Calculated properties

With HSE06, we obtain for the Ba_Si defect in orthorhombic Si2CN4 (space group Aea2) (remark: this charge state isn't settled) a Ba–N nearest-neighbour bond length for charge -1 of 2.52 Å, a Δr(Ba) from the lattice site, q = -1 of 1.54 Å, a Ba–N nearest-neighbour bond length for charge -2 of 2.51 Å and a Δr(Ba) from the lattice site, q = -2 of 1.32 Å.